DFT results

Calculations on a (112̄0)-oriented surface of NaSmTe₂ (R3̄m) (4.5 Å thin film) with PBEsol+SOC yield a surface energy σ of 0.50 J m-2. Calculations on a (110)-oriented surface of HfNb₂Mo₈ (C2/m) (9.3 Å thin film) with r²SCAN yield a mean nearest-neighbor separation of 2.590 Å, a slab thickness d between the centres of the outermost atoms of 8.611 Å and a smallest interatomic separation of 2.460 Å. Calculations on the (010) surface of LiCNS (Pnma) (9.1 Å film) with PBEsol+D3(BJ) (remark: doubtful: it includes the strain energy of another functional's geometry) yield a surface energy σ of 0.40 J m-2. With HSE, we obtain for a (001)-oriented surface of Fe₃N₂ (Pnma) (5.5 Å thin film) (remark: doubtful: it includes the strain energy of another functional's geometry) a surface energy σ of 1.64 J m-2.